First-principles data

ordered PdAl0.5Ga0.5Te4 (P-1, #2) was studied in GGA-PBEsol, where its average distance between Ga and its 6 nearest neighbours equals 2.797 angstrom. Sc2InAl2GaN6 (Pm, #6) was studied in HSE, where its average distance between Ga and its 6 nearest neighbours equals 2.120 angstrom and its average distance between Al and its 6 nearest neighbours equals 2.111 angstrom. FeCo2In2Ga2 (Fmmm) was studied in r²SCAN (remark: doubtful), where its average distance between Ga and its 6 nearest neighbours equals 2.591 angstrom. Pd3Al2GaO6 (C2/m, #12) was studied in r²SCAN, where its average distance between Ga and its 6 nearest neighbours equals 1.966 angstrom and its average distance between Al and its 6 nearest neighbours equals 1.898 angstrom. Ag3InGa2S6 (C2/m) was studied in r²SCAN, where its average distance between Ga and its 6 nearest neighbours equals 2.462 angstrom and its average distance between In and its 6 nearest neighbours equals 2.604 angstrom.